formula	space group	system	functional	remark	result
tetragonal BeTe	No. 136	Bi at the Te position, 1 in 16	r2SCAN	-	substitution energy E_sub 2.52 eV
Mg2AgInTe4	I-42m	-	HLE17	-	theoretical largest Eg near the Fermi energy 1.724 eV; theoretical HOMO-LUMO gap 1.724 eV
Mo4Te5S3	Cm	-	Hartree-Fock	-	theoretical band gap 5.29 eV
Mg2SeTe	R3m	neutral Te vacancy, 52-atom cell, from the pure elements	WC	doubtful: it includes the strain energy of another functional's geometry	formation energy 2.87 eV
cubic MnFeAl2	No. 225	neutral Fe on the Al site, 32-atom cell	HSE06	doubtful	total spin magnetic moment of the cell 50.12 Bohr magnetons
monoclinic RbCdSbBr2Cl4	No. 5	-	rSCAN	doubtful	directionally averaged hole effective mass (harmonic mean) 4.108 m_e
SnSi6C	P3m1	neutral Si vacancy (site 2 of 6), 32-atom cell, from the pure elements	PBEsol	doubtful	formation energy 2.34 eV
cotunnite (PbCl2)	No. 62	(110) slab, 3.6 Å film	HSEsol	-	electron affinity χ 2.93 eV
Cs2AgRhF6	Fm-3m	(110) surface, 9.3 Å film	r²SCAN+SOC	doubtful: it includes the strain energy of another functional's geometry	surface energy σ 0.44 J m⁻²
MnNi3	I4/mmm	(100) surface, 7.0 Å film	BEEF-vdW	not the ground state	magnetization M 1.36 μB per atom
trigonal Al6P2As3Sb	No. 156	Sn at the As position (site 3 of 3), 1 in 9	r2SCAN	-	substitution energy E_sub 2.54 eV
tetragonal TaPt2(110)	No. 139	11.9 Å film	AM05	-	electron work function 4.64 eV